First-principles data

PET-OMAD-S (machine-learned potential) gives a neutral Zn vacancy in Cu2ZnSiSe2Te2 (space group Fmm2) (32-atom cell, from the pure elements) a defect formation energy of 0.86 eV.

HSE06 gives a neutral chromium monovacancy (V(Cr)) in CrFe2GaC (space group P4/mmm, No. 123) (30-atom cell, from the pure elements) (remark: doubtful: it includes the strain energy of another functional's geometry) a defect formation energy of 0.94 eV.

LDA gives a neutral cobalt monovacancy (V(Co)) (site 1 of 2) in Mn4RhCo3 (space group I4/mmm, No. 139) (32-atom cell, from the pure elements) a defect formation energy of 2.11 eV.

r2SCAN predicts that neutral antisite mercury on the silicon sublattice (Hg(Si)) in Li2HgSiSe4 (space group I-42m, No. 121) (32-atom cell, from the pure elements) has a defect formation energy of 3.44 eV.